Calculated properties

compound; symmetry; method; remark; result; observed
GeBi2S2Te2; Cm; LAK; -; calculated minimum direct energy gap 0.463 eV; -
wurtzite InSb; -; DFT-PBEsol; doubtful; "elastic stiffness coefficient c44 16.12 GPa; Poisson's ratio (Voigt–Reuss–Hill average) 0.312; Vickers hardness (empirical model) 2.783 GPa; longitudinal acoustic velocity (polycrystalline average) 3.450 km/s; v_t (polycrystal) 1.803 km/s; θ_D^el 184.2 K"; "InSb (F-43m): Knoop hardness = 2.2 GPa, longitudinal speed of sound = 3.59 km/s (293 K), transverse speed of sound = 1.91 km/s (293 K); InSb (sphalerite, F-43m): Poisson's ratio = 0.27; InSb (zincblende, F-43m): Debye temperature = 203 K (300 K)"